{"compound": "intermetallic Na₂PtIn", "space_group": "F4̄3m", "method": "r2SCAN, from the optical spectrum", "free-carrier plasma frequency ω_p [eV]": 5.86}
{"compound": "B₂Be₂Ga₆O₂₀Sn₃", "space_group": "P1̄", "method": "DFT-HSE06", "formation energy from the elements [eV per atom]": -2.0}
{"compound": "Ca3Y2Cu5O10", "space_group": "P4/mmm", "method": "DFT-r2SCAN", "atomic volume [A^3/atom]": 12}
{"compound": "H₂Mg₃O₂", "space_group": "R3̄m", "method": "r2SCAN+rVV10", "bulk modulus B_0 [GPa]": 55}